Simulation summary

| Compound | Case | Theory | Remark | Harmonic frequency [cm⁻¹] |
|---|---|---|---|---|
| β-Si₃N₄(0001) with 6.0 NH₂/nm² and 6.0 NH/nm² | gain peak (mostly the antisymmetric deformation of CH3 bonded to C) in the infrared difference spectrum (after less before, reacting groups only, field normal to the surface, 20 cm-1 line width) of the step N-H* + Ru(EtCp)(dmpd) → N-Ru(EtCp)* + Hdmpd (dmpd = 2,4-dimethylpentadienyl), slab model with a cell area of 1.5 nm² | r²SCAN+rVV10 | such values missed their lab check in r2SCAN+rVV10; the product may have lower forms | 1474 |